Calculated properties

InGaZnO4 (IGZO) [P2/m, no. 10], N_O defect, Ga and Zn ordered in rows, charge +1, spin 1, on the O site with 2 Ga and 2 Zn at a mean 1.99 Å, about Cs symmetry, nucleus: Zn with 3 O at 1.95 to 1.97 Å and 1 N at 2.04 Å, 2.04 Å from the atom with the most spin, mean of 2 alike
functional: DFT-HSE06
remark: this charge is never the stable one; the isotropic part lacks core polarization
⁶⁷Zn principal hyperfine coupling constant (smallest in magnitude): -9.61 MHz
⁶⁷Zn HFC tensor eigenvalue of intermediate magnitude: -19.5 MHz
largest-magnitude principal value of the ⁶⁷Zn hyperfine tensor: -23.8 MHz

wurtzite zinc oxide, (V_O + V_O) complex, charge +1, spin 1/2, about C1 symmetry, nucleus: Zn with 3 O at 1.94 to 1.95 Å, with the most spin
functional: DFT-HSE06
remark: this charge is never the stable one; the isotropic part lacks core polarization
⁶⁷Zn principal hyperfine coupling constant (smallest in magnitude): 94.1 MHz
⁶⁷Zn HFC tensor eigenvalue of intermediate magnitude: 94.3 MHz
largest-magnitude principal value of the ⁶⁷Zn hyperfine tensor: 114 MHz